First-principles data

[DFT (PBEsol)] Fe6C3N2 (R-3m, rhombohedral), at 6 gigapascals: DOS within ~0.4 eV of E_F = 0.757 states/eV per atom
[DFT (PBEsol)] FeAg2ZnO4 (P2/m), spins up-up-down: DOS within ~0.4 eV of E_F = 0.382 states/eV per atom, spin polarization near the Fermi level = -28.01 %, largest local spin magnetic moment μ_spin = 1.700 Bohr magnetons, relative energy ΔE (FM start = 0) = -1.862 meV per Fe atom
[rVV10] Lu2Br5 (P21/m, monoclinic) (remark: doubtful: the average over energy may be far from the value at the Fermi level itself, and can even change the other way): DOS within ~0.4 eV of E_F = 0.367 states/eV per atom
[HISS] Pd3PtNi6 (Cm, monoclinic), 41% unlike-species pairs, Cm ordering: DOS within ~0.4 eV of E_F = 0.261 states/eV per atom, spin polarization near the Fermi level = -21.54 %, largest local spin magnetic moment μ_spin = 1.377 Bohr magnetons
[DFT (r2SCAN)] Co3Pt4Cu5 (P3m1), +1.5% uniaxial strain along [11-20], other dimensions held: DOS within ~0.4 eV of E_F = 0.665 states/eV per atom, spin polarization near the Fermi level = -30.90 %, largest local spin magnetic moment μ_spin = 2.111 Bohr magnetons, strain energy per atom = 3.217 meV per atom, σ (uniaxial, tension positive) = 4.997 GPa
[rev-vdW-DF2] InSb4Te7 (P-3m1, trigonal): DOS within ~0.4 eV of E_F = 0.276 states/eV per atom
[DFT (r2SCAN)] Pd10AlGaAs2 (I4/mmm): DOS within ~0.4 eV of E_F = 0.184 states/eV per atom
[DFT (PBEsol)] La2IrO5 (I4/m, tetragonal): DOS within ~0.4 eV of E_F = 0.576 states/eV per atom